| formula | symmetry | method | remark | net magnetic moment μ [μ_B/atom] |
|---|---|---|---|---|
| Cr₂CaS₄ | #62 | r2SCAN | - | 0.00 |
| Be2Al6O11 | P21 | r2SCAN | - | 0.00 |
| SrLa2Re4O12 | R3 | HSE06 | the magnetic order is undecided | 0.00 |
| La3O4 | R-3m | r2SCAN | - | 0.00 |
| Zr₅Si₄ | #62 | r2SCAN | - | 0.00 |
| U₂BaO₆ | #60 | r2SCAN+U | - | 0.00 |
| Ga3AlO6 | C2 | r2SCAN | - | 0.00 |
| CaTiVCoCu | Imm2 | r2SCAN | - | 0.17 |
| Ta₂O₇C | #1 | r2SCAN+rVV10 | - | 0.00 |
| MgCN₂ | #166 | r2SCAN+rVV10 | - | 0.00 |
| Sc₂BiO₅ | #7 | r2SCAN+rVV10 | - | 0.00 |
| ordered KCrTe₁.₇₅Se₀.₂₅ | #160 | HSE06 | - | 0.75 |